Calculated properties

formula & space group & system & theory & remark & m$_e$* [m₀] \\
\hline
NaGaSi & P6$_3$/mmc, no. 194 & - & HISS & - & 0.37 \\
SnTeS$_4$ & C2/m, no. 12 & - & r2SCAN+D3(BJ) & doubtful & 0.48 \\
Ba$_2$SH$_2$ & P$\bar{3}$m1, no. 164 & - & DFT-LDA & - & 0.66 \\
RbKC2 & Pnma & - & r2SCAN+D3(BJ)-ATM & - & 1.17 \\
AgP2BiSe6 & R-3 & sheet, 1 layer & DFT-LDA & - & 0.19 \\
AgBiF4 & I41md & - & HISS+SOC & - & 1.39 \\
BiSbS$_3$ & C2/m, no. 12 & - & EV93 & - & 0.28 \\
MgCd3HgTe5 & Cm & - & rMS-RPBEl & - & 0.08 \\
Al$_2$GaS$_3$ & C2/m, no. 12 & - & r2SCAN+D3(BJ) & - & 0.78 \\
CaYAgS$_3$ & P2$_1$/m, no. 11 & - & DFT-LDA & - & 0.53 \\
InAl5As6 & C2 & - & r2SCAN+D4 & doubtful & 0.32 \\
Li$_4$Sn$_2$S$_5$O & Cm, no. 8 & - & GGA-PBEsol & - & 0.41 \\